First-principles data

bare Mo(110) surface, reaction C4H10O3P* → C4H10O2P* + O* at a full inhibitor layer of butylphosphonic acid (bound by BuPO3H2 → PC4H10O3* + ½ H2; 5.9 per nm²), supercell area of 1.54 nm² | r2SCAN+rVV10 (remark: a structure isn't fully relaxed; other bonds change too) | partial charge of the reacting Mo atom at the transition state from Bader analysis 0.41 e | partial charge of the reacting P atom at the transition state from Bader analysis 2.52 e | partial charge of the reacting O atom at the transition state from Bader analysis -1.13 e